rev-vdW-DF2 gives the band of the C-H stretch of CH bonded to two C and Ir (4 modes per cell) at the reacting site after the step O-H* + Ir(MeCp)(chd) → O-Ir(chd)* + MeCpH (chd = 1,3-cyclohexadiene) on (101)-oriented alpha-cristobalite SiO$_{2}$ with 4.9 Q3 Si-OH surface sites per nm² (A$_{cell}$ = 1.6 nm²) (remark: not checked against measurements; the product may have lower forms) an infrared intensity (per cell, field normal to the surface) of 6.4 km/mol.

DFT (r2SCAN) predicts that an O atom (bonded to 3 In and 1 Zn; to 2 In and 1 Zn without the defect; 3.82 Å from the defect) at an O vacancy (charge 0; the missing O was bonded to 1 In and 3 Zn; nearest metals In at 1.9 Å, Zn at 2.0 Å, Zn at 2.3 Å, Zn at 2.4 Å and In at 2.9 Å) in indium zinc oxide (amorphous, 1 In per 1 Zn) (remark: such values missed their lab check; a learned potential made the glass; it may ionize in a larger cell) has a quadrupole coupling C_Q of ¹⁷O of 3.06 MHz and a field-gradient asymmetry η of 0.24.